Simulation summary

| crystal | symmetry | case | method | remark | electron effective mass m* [m0] | observed |
|---|---|---|---|---|---|---|
| HfTi3O8 | Cm | +1.2% biaxial strain in the (010) plane | GFN1-xTB (tight binding) | doubtful | 2.86 | - |
| trigonal Al₂GaPAs₂ | P3m1 | - | DFT (PBE) | - | 0.09 | - |
| GeSiN2O | Cm | -0.75% biaxial strain in the (100) plane | r2SCAN meta-GGA | - | 0.41 | - |
| monoclinic ordered Ga₀.₅Al₀.₅N | Cm | -0.5% uniaxial strain along [010] | DFT-LDA | - | 0.26 | - |
| orthorhombic AlGa₂As₃ | Imm2 | +1% biaxial strain in the (001) plane | revPBE | - | 0.06 | - |
| Mg6ZnS7 | R-3m | - | DFT (PBEsol) | - | 0.40 | - |
| tetragonal Al₂FeLaO₆ | I-42m | - | r2SCAN meta-GGA | not the ground state | 2.18 | - |
| tetragonal SnPbCs₂I₆ | P4/m | -1.2% biaxial strain in the (001) plane | DFT (PBEsol) | - | 0.13 | - |
| monoclinic ordered In₀.₅Ga₀.₅AlO₃ | Cm | +1% uniaxial strain along [100] | DFT (PBE) | - | 0.30 | - |
| orthorhombic ScBN₂ | Pmmn | on the lattice of AlBN2 | optB88-vdW | - | 0.66 | - |
| orthorhombic GeSc₂Se₂Te₂ | Imm2 | - | DFT (PBEsol) | doubtful: the gap is so narrow that the bands may be inverted | 0.39 | - |
| trigonal ordered W₀.₇₅Mo₀.₂₅SSe | P3m1 | - | PBE+D3(BJ) | - | 0.57 | - |
| MgGe3O4 | Amm2 | - | rev-vdW-DF2 | - | 0.42 | - |
| orthorhombic CuSbF₂Cl₂ | Pmn2₁ | - | PBE+D3(BJ) | - | 0.65 | - |
| monoclinic NbTaLuLaO₈ | P2 | -2% biaxial strain in the (010) plane | r2SCAN meta-GGA | - | 2.58 | - |
| ilmenite SnMgO₃ | - | - | DFT (PBE) | - | 0.29 | - |
| hexagonal ordered W₀.₅Mo₀.₅Te₂ | P-6m2 | -1.5% biaxial strain in the (0001) plane | DFT-LDA | - | 0.42 | - |
| GaIn2BN4 | Pm | - | DFT-LDA | - | 0.16 | - |
| InGa3Al2N6 | Cm | - | DFT-LDA | - | 0.21 | - |
| GaAs | - | -2.4% biaxial strain in the (001) plane, other dimensions held | GLLB-SC | - | 0.05 | unstrained GaAs (zincblende, F-43m): electron mass 0.068 m_e |
| trigonal ordered GaSe₀.₂₅S₀.₇₅ | P3m1 | +1.5% biaxial strain in the (0001) plane, other dimensions held | DFT-LDA | - | 0.14 | - |
| monoclinic ordered GaP₀.₄As₀.₄Sb₀.₂ | Cm | - | DFT (PBEsol) | - | 0.05 | - |
| Pb2TiHfO6 | P4/mmm | at 4 GPa | LDA+U | doubtful | 0.78 | - |
| hexagonal Al₂BN₃ | P6₃mc | at 8 GPa | DFT (PBEsol) | - | 0.50 | - |
| CdSeMoO₆ | - | free-standing 2D crystal, -1.5% biaxial strain in its plane | r2SCAN meta-GGA | - | 1.74 | - |
| orthorhombic Hf₂ZrPb₃O₉ | Amm2 | - | SCAN | - | 0.34 | - |
| tetragonal ordered Cd₀.₂₅Hg₀.₂₅Zn₀.₅Te | I-4 | - | DFT (PBEsol) | - | 0.04 | - |
| orthorhombic HfMnO₂Br₂ | Pmm2 | - | rev-vdW-DF2 | doubtful | 3.64 | - |
| tetragonal Hf₂PbBaO₆ | P4/mmm | -1.6% biaxial strain in the (001) plane | r²SCAN+SOC | - | 0.92 | - |
| rhombohedral ordered CdSn₀.₅Ge₀.₅O₃ | R3 | - | DFT-LDA | - | 0.19 | - |
| rhombohedral HfAl₂SrO₆ | R32 | - | r2SCAN meta-GGA | - | 0.73 | - |
| tetragonal ScSi₂TaO₈ | I-4m2 | +1% uniaxial strain along [001] | DFT (PBE) | - | 1.76 | - |